First-principles data

Calculations on SrMoNiP2 (I-4m2) with r2SCAN yield a formation energy from the elements of -0.86 eV atom⁻¹.
With r2SCAN+rVV10, we obtain for rhombohedral IrS2H (R3m) a formation energy from the elements of -0.35 eV atom⁻¹.